compound  symmetry  case  method  remark  result  experiment
ferroelectric lithium tantalate  R3c, no. 161  Ta-site Nb  hybrid DFT (HSE06)  less sure for a partly filled d or f shell; a charge may not be stable; the host's gap is unsure  (-1/-2) CTL above the VBM 5.29 eV; (-1/-2) CTL below the CBM 0.14 eV  -
Al7BN8  Cm, no. 8  Al-site Mn, ordered alloy, Wyckoff position 4b, coordinated by 4 N at an average distance of 1.90 Å  r2SCAN with HSE06 band edges  less sure for a partly filled d or f shell; a charge may not be stable; an unsure finite-size correction; the host's gap may be too narrow; this method missed its lab check  (+3/+2) CTL above the VBM 0.07 eV; (+3/+2) CTL below the CBM 5.02 eV  -
YAl3N4  Cm  Au on Y's site, an ordered alloy  G0W0@r2SCAN + r2SCAN relaxation energies  spin-orbit coupling matters here, and is left out; less sure for a partly filled d or f shell; the host's gap may be too narrow; not converged with the cell's size; not checked against measurements  (-1/-2) CTL above the VBM 2.46 eV  -
HZO  Pc, no. 7  vacancy–Sc complex (V_O–Sc_Hf), O site, 2 Hf + 1 Zr neighbours at a mean 2.11 Å, net moment 1 μB at charge +2 and 0 μB at charge +1  HISS  the host itself traps this carrier about as well; this method missed its lab check  (+2/+1) CTL above the VBM 0.95 eV; (+2/+1) CTL below the CBM 5.55 eV  -
rutile GeO2  P42/mnm  W on Ge's site  hybrid DFT (HSE06)  spin-orbit coupling matters here, and is left out; less sure for a partly filled d or f shell; the host's gap may be too narrow  (+2/+1) CTL above the VBM 1.56 eV; (+2/+1) CTL below the CBM 2.22 eV  -
α-SnO  P4/nmm  vanadium (V, which isn't a vacancy) on Sn's site  DD-RSH-CAM  an unsure finite-size correction; less sure for a partly filled d or f shell; a charge may not be stable; the host's gap may be too wide; this method missed its lab check  (+1/0) CTL above the VBM 0.02 eV; (+1/0) CTL below the CBM 0.54 eV  -
monoclinic hafnium oxide  -  W–C complex (W_Hf–C_O), charge-state-specific ground-state geometry  hybrid DFT (HSE06)  its two charges lie on unlike sites or axes; not checked against measurements  (0/-1) CTL above the VBM 4.20 eV; pressure coefficient of the (0/-1) charge transition level with respect to the valence band edge 21 meV/GPa; rate of change with pressure of EC − ET for the (0/-1) level -21 meV/GPa  -
diamond cubic silicon  Fd-3m, no. 227  H–Pt complex (H_i–Pt_Si), charge-state-specific ground-state geometry  DFT (r2SCAN)  -  (+1/0) CTL above the VBM 0.17 eV; pressure coefficient of the (+1/0) charge transition level with respect to the valence band edge 0 meV/GPa; rate of change with pressure of EC − ET for the (+1/0) level -18 meV/GPa  -
bixbyite indium oxide  Ia-3, no. 206  O-site As, N↑ − N↓ equivalent to 0 μB at q = +3 and 1 μB at q = +2, higher-lying local minimum at q = +3  HISS  it has rearranged away from the named sites; one charge is never the lowest (negative U); this method missed its lab check  (+3/+2) CTL above the VBM 2.67 eV; (+3/+2) CTL below the CBM 0.88 eV  -
Cl_ad on free-standing ML BiOCl  -  -  hybrid DFT (HSE06)  the same atoms are lower as another defect; such values missed their lab check  (+1/0) CTL above the VBM 0.35 eV; (+1/0) CTL below the CBM 3.42 eV; ε(+1/0) vs. vacuum -7.83 eV  -
interstitial Mo in amorphous MgAl2O4  -  ground-state site in each structural model, averaged over models  DFT (r2SCAN)  not checked against measurements; a learned potential made the glass  (+4/+3) CTL above the VBM 1.51 eV; (+3/+2) CTL above the VBM 2.44 eV; (+2/+1) CTL above the VBM 2.75 eV; (+1/0) CTL above the VBM 3.57 eV  -
anatase (titanium dioxide)  -  O-site N, total magnetic moment 1 μB for q = 0 and 0 μB for q = -1  DFT (r2SCAN)  one charge is never the lowest (negative U); this method missed its lab check  (0/-1) CTL above the VBM 0.99 eV; (0/-1) CTL below the CBM 1.53 eV  TiO2 (phase not stated): defect level above the valence band 700 meV, or 0.7 eV (for N, acceptor, N 2p states), defect level above the valence band 750 meV, or 0.75 eV (for N, acceptor, N 2p states)
InAlP2  P-4m2, no. 115  Al-site Rh  G0W0@r2SCAN + r2SCAN relaxation energies  less sure for a partly filled d or f shell; a charge may not be stable; a lower state may be missing; not converged with the cell's size; not checked against measurements  (+2/+1) CTL above the VBM 0.15 eV  -
interstitial Mo in amorphous Ge2As3Se5  -  ground-state site in each structural model, averaged over models  DFT (r2SCAN)  not checked against measurements; a learned potential made the glass; the guest binds to a flaw of the glass in some cells; charge or spin leaves the guest in some cells; inside a band  (+4/+3) CTL above the VBM -0.67 eV  -
3C-SiC  F-43m  Al on Si's site next to C on Si's site, in its lowest form at each charge  DD-r2SCAN  not checked against measurements  (+1/0) CTL above the VBM 0.13 eV; pressure coefficient of the (+1/0) charge transition level with respect to the valence band edge -20 meV/GPa; rate of change with pressure of EC − ET for the (+1/0) level 18 meV/GPa  -
Si2N2O  Cmc21  P on Si's site, net spin 0 μB at charge +1 and 1 μB at charge 0  hybrid DFT (HSE06)  one charge is never the lowest (negative U)  (+1/0) CTL above the VBM 5.39 eV; (+1/0) CTL below the CBM 1.21 eV  -
interstitial Y in Si-rich a-SiN:H (13 at.% H)  -  ground-state site in each structural model, averaged over models  DFT (r2SCAN)  not checked against measurements; the glass is a bond-switching model; a charge between them is left out, as it didn't stay on the guest  (+3/+1) CTL above the VBM 0.04 eV  -
ferroelectric orthorhombic zirconia  -  Co interstitial  DD-RSH-CAM  a lower state may be missing; less sure for a partly filled d or f shell; this method missed its lab check  (0/-2) CTL above the VBM 5.71 eV; (0/-2) CTL below the CBM 0.77 eV  -
theta-alumina  -  Al-site Hf, 6-fold O-coordinated Al site, mean distance 1.93 Å, total magnetic moment 0 μB for q = +1 and 1 μB for q = 0  DD-r2SCAN  -  (+1/0) CTL above the VBM 6.85 eV; (+1/0) CTL below the CBM 1.80 eV  -
C  Fd-3m  Cd on C's site, net spin 1 μB at charge -1 and 0 μB at charge -2  DFT (r2SCAN)  this method missed its lab check  (-1/-2) CTL above the VBM 3.07 eV; (-1/-2) CTL below the CBM 1.29 eV  -
Ta3N5  Cmcm  P on N's site, on the 8f site with 4 Ta neighbours at a mean 2.12 Å  G0W0@r2SCAN + r2SCAN relaxation energies  not converged with the cell's size; not checked against measurements  (+4/+2) CTL above the VBM 1.61 eV  -
α-gallium oxide  -  Mn interstitial  DD-RSH-CAM  a lower state may be missing; less sure for a partly filled d or f shell; a charge may not be stable; an unsure finite-size correction; the carriers may be the host's own; the host's gap may be too wide; this method missed its lab check  (+7/+4) CTL above the VBM 0.27 eV; (+7/+4) CTL below the CBM 5.62 eV  -
cubic boron arsenide  -  Si–Si complex (Si_B–Si_B), charge-state-specific ground-state geometry  DD-r2SCAN  the pair may not be bound; not checked against measurements  (+1/0) CTL above the VBM 1.47 eV; pressure coefficient of the (+1/0) charge transition level with respect to the valence band edge -6 meV/GPa; rate of change with pressure of EC − ET for the (+1/0) level 0 meV/GPa  -
tungsten trioxide  P21/c, no. 14  W-site Mn  hybrid DFT (HSE06)  less sure for a partly filled d or f shell; a charge may not be stable; an unsure finite-size correction; the carriers may be the host's own; the host's gap is unsure; a less sure level; this method missed its lab check  (-4/-5) CTL above the VBM 3.04 eV; (-4/-5) CTL below the CBM 0.12 eV  -